First-principles data

Within PBEsol, Pb4HgSe5 (I4/mmm, tetragonal) is found to have an E_f of -0.43 eV atom⁻¹.
NiTlS (C2/m, monoclinic) was studied in HSE06 (remark: doubtful: it relaxed to a cell whose proportions differ from the given one's by over 8%), where its E_f equals -0.37 eV atom⁻¹.
Pt2PdSe6 (P-31c) was studied in TPSS (remark: doubtful: it includes the strain energy of another functional's geometry), where its E_f equals -0.30 eV atom⁻¹.
Within MACE-MPA-0 (machine-learned potential), Cr4PtPd2Ni3 (P4mm, tetragonal) (remark: not the ground state) is found to have an E_f of 0.09 eV atom⁻¹.
Nb2HfTaC2N2 (C2/m, monoclinic) was studied in HSE06, where its E_f equals -1.04 eV atom⁻¹.
Within HSE06, Li7Cu (Fm-3m, cubic) (remark: doubtful: it includes the strain energy of another functional's geometry) is found to have an E_f of 0.03 eV atom⁻¹.
InAl4P2As3 (I-4m2, tetragonal) was studied in vdW-DF3-opt2, where its E_f equals -0.50 eV atom⁻¹.
Within LDA, NaAg2TlSe2 (P-3m1, trigonal) is found to have an E_f of -0.36 eV atom⁻¹.
Cd7Se6Te (R3m, rhombohedral) was studied in r2SCAN, where its E_f equals -0.72 eV atom⁻¹.
Within WC, MgMnAu2 (Fm-3m) is found to have an E_f of -0.28 eV atom⁻¹.
Within PET-OMAD-S (machine-learned potential), CuGe2P3 (Imm2) is found to have an E_f of -0.11 eV atom⁻¹.
Within RPA@PBEsol, CrW3C2N2 (P3m1, trigonal) (remark: doubtful: it includes the strain energy of another functional's geometry) is found to have an E_f of -0.17 eV atom⁻¹.
MgGeTe2 (P4/mmm, tetragonal) was studied in r2SCAN+rVV10, where its E_f equals -0.51 eV atom⁻¹.
Within AM05, InGa5AsSb5 (P3m1, trigonal) is found to have an E_f of -0.15 eV atom⁻¹.
Within LDA, Cu4Zr2Te5S (Cm, monoclinic) (remark: doubtful: it includes the strain energy of another functional's geometry) is found to have an E_f of -0.50 eV atom⁻¹.
Ni5In2 (Cccm, orthorhombic) was studied in PBEsol, where its E_f equals -0.11 eV atom⁻¹.
Pt2Pb3Se3Te2 (R-3m) was studied in PBEsol, where its E_f equals -0.19 eV atom⁻¹.
Within r2SCAN, In2GaPBi2 (I-4m2, tetragonal) is found to have an E_f of -0.10 eV atom⁻¹.
Within MACE-MPA-0 (machine-learned potential), FeNi2 (Pnma, orthorhombic) is found to have an E_f of -0.07 eV atom⁻¹.
EuPtAl2 (R-3m, rhombohedral) was studied in PBEsol, where its E_f equals -0.77 eV atom⁻¹.
Within r2SCAN, tetragonal scheelite BiVO4 (I41/a) is found to have an E_f of -2.15 eV atom⁻¹.
Within LDA, SnWS3Se (C2/m, monoclinic) (remark: doubtful: it includes the strain energy of another functional's geometry) is found to have an E_f of -0.43 eV atom⁻¹.
ZrFeH (Pmma) was studied in SOGGA (remark: doubtful: it includes the strain energy of another functional's geometry), where its E_f equals -0.34 eV atom⁻¹.
Sn2ZrS4Se2 (C2/m, monoclinic) was studied in rVV10, where its E_f equals -0.74 eV atom⁻¹.
When SrCrO4 (monoclinic, P21/c) is measured, the formation enthalpy is -1435 kJ/mol. Within LAK, SrCrO4 (Pnma, orthorhombic) (remark: doubtful: it includes the strain energy of another functional's geometry) is found to have an E_f of -2.50 eV atom⁻¹.
Within LDA, KInCl3 (R3, rhombohedral) is found to have an E_f of -1.57 eV atom⁻¹.
CaIr2Ga2 (P4/mbm, tetragonal) was studied in rMS-RPBEl, where its E_f equals -0.47 eV atom⁻¹.
Within MACE-MPA-0 (machine-learned potential), Ca2CdAsBi (Cmc2_1, orthorhombic) is found to have an E_f of -0.80 eV atom⁻¹.
BAl3P2As2 (Cmm2, orthorhombic) was studied in optB88-vdW (remark: doubtful: it includes the strain energy of another functional's geometry), where its E_f equals -0.43 eV atom⁻¹.
Pt5Zn3 (Pbam, orthorhombic) was studied in PET-OMAD-S (machine-learned potential), where its E_f equals -0.44 eV atom⁻¹.
Within r2SCAN, Ti2Rh8Zn3InGa2 (I4/mmm) is found to have an E_f of -0.74 eV atom⁻¹.
Within MACE-MPA-0 (machine-learned potential), ordered GaSb0.5As0.5 (Ima2, orthorhombic) (remark: doubtful: a label or description may not fit the structure that was computed) is found to have an E_f of -0.15 eV atom⁻¹.